Computed values

With EAM (force field), we obtain for monoclinic Au3Pd7 (C2/m, no. 12) (remark: without LO-TO splitting) a highest zone-center phonon frequency of 186 cm-1.
Calculations on trigonal RbCoCrF6 (P312, no. 149) with PET-OMat-S (machine-learned potential) (remark: without LO-TO splitting) yield a highest zone-center phonon frequency of 506 cm-1.
With SevenNet-l3i5 (machine-learned potential), we obtain for orthorhombic Nb2WCo5Ni4 (Pmm2, no. 25) (remark: without LO-TO splitting) a highest zone-center phonon frequency of 267 cm-1.
With GGA-PBEsol, we obtain for tetragonal Hf5Ru3 (P4/mmm, no. 123) (remark: without LO-TO splitting) a highest zone-center phonon frequency of 206 cm-1.
With GGA-PBEsol, we obtain for Co2ZnSn4 (R-3m) (remark: without LO-TO splitting) a highest zone-center phonon frequency of 225 cm-1.
Calculations on trigonal Pt2Ni3Ge4 (P3m1, no. 156) with GGA-PBEsol (remark: without LO-TO splitting) yield a highest zone-center phonon frequency of 356 cm-1.
With r²SCAN, we obtain for tetragonal CsRbIrCl4Br2 (I-4m2, no. 119) (remark: without LO-TO splitting) a highest zone-center phonon frequency of 308 cm-1.
With EAM (force field), we obtain for monoclinic Fe2Pd2Ni3 (C2/m, no. 12) (remark: without LO-TO splitting) a highest zone-center phonon frequency of 249 cm-1.